{"compound": "PtZn2Ga", "space_group": "P63/mmc", "method": "PET-OMat-S (machine-learned potential)", "bulk modulus B [GPa]": 113}
{"compound": "AuSc3", "space_group": "Pm-3n", "method": "PET-OMat-S (machine-learned potential)", "bulk modulus B [GPa]": 73}
{"compound": "HgZn2PI3", "space_group": "Pm", "method": "DFT-PBEsol", "bulk modulus B [GPa]": 21}
{"compound": "Ga4Co3Fe", "space_group": "P4/mmm", "method": "DFT-PBEsol", "bulk modulus B [GPa]": 201}
{"compound": "Ga2Pd2YLa", "space_group": "P-3m1", "method": "MACE-MPA-0 (machine-learned potential)", "bulk modulus B [GPa]": 71}
{"compound": "B4P2AsSb", "space_group": "Amm2", "method": "DFT-PBEsol", "bulk modulus B [GPa]": 141}
{"compound": "Cd2HgS3", "space_group": "I-4m2", "method": "DFT-PBEsol", "bulk modulus B [GPa]": 61}
{"compound": "SnGa2I6", "space_group": "R3", "method": "rVV10", "bulk modulus B [GPa]": 14}